DFT results

With r²SCAN, we obtain for B1 scandium antimonide(100) surface (slab: large) an adsorption energy of O by r2SCAN of -0.22 eV.
Calculations on the (0001) face of manganese iron silicide (Mn₃Fe₂Si₃) in P6₃/mcm, No. 193 with r²SCAN yield an adsorption energy of O by r2SCAN of -0.802 eV.